monoclinic HfO2 (P21/c), N on O's site next to interstitial H, on the O site with 4 Hf neighbours at a mean 2.20 Å, net spin 1 μB at charge -1 and 0 μB at charge -2, in a metastable form at charge -1 | HSE06 + one-dimensional multiphonon theory (remark: one charge is never the lowest (negative U); the pair isn't bound at some charges; depends on where the coupling is taken; such values missed their lab check badly, and real capture can be far faster) | direct MPE electron capture cross section at 300 K (initial charge -1) 2.1e-18 cm² | direct MPE electron capture cross section at 150 K (initial charge -1) 1.9e-19 cm² | direct MPE electron capture cross section at 450 K (initial charge -1) 8e-18 cm² | electron capture coefficient C_n at 300 K by direct multiphonon capture, initial charge state -1 1.9e-11 cm³/s | activation energy of the electron capture cross-section near 300 K, charge state -1 0.09 eV